[ωB97M-V/SMD//B3LYP-D4] aqueous cleavage of the Ti-N bond of Ti(NH2)3-NHTi(NH2)3 (a cluster model of a nitrogen-rich nitride of Ti) by water, 3 further explicit waters, in pure water, hydrolysis (remark: this method missed its lab check; the metal has fewer neighbors than in many solids, so may react far more easily than its film; the metal may hold too few waters; ωB97M-V's barriers on metals are below measured ones; forms with a further bridge, which can be much lower, were left out): log10 of the Eyring rate per bond in s⁻¹ (25 °C, in pure water) = 7.6
[r²SCAN-D4/SMD//B3LYP-D4] acid hydrolysis of the Si–O bond in the SiO2 cluster model Si(OSiH3)(OH)2-OSiH3 by aqueous H3O⁺, 6 further explicit waters, etchant at 1 mol/L, associative path (remark: this method missed its lab check; the change with temperature is unreliable; probably too high, as the hydronium must stay beside the bond): log10 of the Eyring rate per bond in s⁻¹ (80 °C, 1 mol/L of etchant) = -0.1, log10 of the Eyring rate per bond in s⁻¹ (160 °C, 1 mol/L of etchant) = 0.3
[r²SCAN-D4/SMD//B3LYP-D4] aqueous cleavage of the Al-O bond of [Al(OH)3-OSi(OH)3]⁻ (a cluster model of a silicate of Al) by water, 3 further explicit waters, in pure water, hydrolysis (remark: this method missed its lab check; the change with temperature is unreliable; the metal has fewer neighbors than in many solids, so may react far more easily than its film; the metal may hold too few waters; ωB97M-V's barriers on metals are below measured ones; forms with a further bridge, which can be much lower, were left out): log10 of the Eyring rate per bond in s⁻¹ (80 °C, in pure water) = 4.4, log10 of the Eyring rate per bond in s⁻¹ (160 °C, in pure water) = 4.3
[PBE0-D3(BJ)/SMD//B3LYP-D4] the aqueous cleavage of the In-N bond of InCl2(H2O)-NHIn(OH)2(H2O) (a cluster model of InN) by acid hydrolysis with H3O⁺, 3 further explicit waters, etchant at 1 mol/L, hydrolysis (remark: this method missed its lab check; the change with temperature is unreliable; the metal has fewer neighbors than in many solids, so may react far more easily than its film; the metal may hold too few waters; ωB97M-V's barriers on metals are below measured ones; forms with a further bridge, which can be much lower, were left out): log10 of the Eyring rate per bond in s⁻¹ (80 °C, 1 mol/L of etchant) = 3.0, log10 of the Eyring rate per bond in s⁻¹ (160 °C, 1 mol/L of etchant) = 4.7